Calculations on the reaction Ru(hfac)2(CO)2* → Ru(CF3C(O)CC(CF3)O)(hfac)(CO)2* + H* on Ru(0001) precovered with 3.8 NH per nm² (1.59 nm² cell, hfac: hexafluoroacetylacetonate) with RPBE//rev-vdW-DF2 (remark: any barrier to entering the layer is left out) yield an apparent activation barrier, referenced to the gas-phase reactant of 2.97 eV.
Calculations on the reaction HCOOH* → COOH* + H* on Ir(111) precovered with 1.9 (EtCp) per nm² (1.61 nm² cell) with RPBE//rev-vdW-DF2 (remark: any barrier to entering the layer is left out) yield an apparent activation barrier, referenced to the gas-phase reactant of 0.98 eV.
With RPBE//rev-vdW-DF2, we obtain for the reaction Mo((CH3)3CN)2(N(CH3)2)2* → Mo(CH3C(CH2)(CH3)N)((CH3)3CN)(N(CH3)2)2* + H* on Mo(321) precovered with 1.8 (CH3)3CN per nm² (1.67 nm² cell) an apparent activation barrier, referenced to the gas-phase reactant of 2.42 eV and a transition-state energy relative to that on the clean surface, both referenced to the gas phase of 2.57 eV.
Calculations on the formation of NH2NH* and H* from N2H4* on the Rh(211) slab with EtCp preadsorbed at a surface density of 1.7 nm⁻² (1.78 nm² of surface per periodic cell) with rev-vdW-DF2 (remark: this method missed its lab check on clean surfaces' barriers; any barrier to entering the layer is left out) yield an apparent activation barrier, referenced to the gas-phase reactant of -0.79 eV.